## the reaction Rh(C2H5)Cl2* → RhCl2* + C2H5* on Rh(111)
r²SCAN+rVV10//rev-vdW-DF2 results
remark: this method puts whole depositions too far uphill; the slab's lower magnetic state isn't used
ΔEr (each adsorbed species calculated separately): -0.04 eV

## bare W(110), reaction [C3H9O3Si]* + HfCl4 → Cl* + [C3H9O3Si]HfCl3* at a full inhibitor layer of trimethoxy(phenyl)silane (bound by SiPh(OMe)3 → SiC9H13O3* + ½ H2; 1.3 per nm²), 1.48 nm² cell
r²SCAN+rVV10 results
remark: not checked against measurements
ΔE_rxn (separated reactants → adsorbed products): -1.84 eV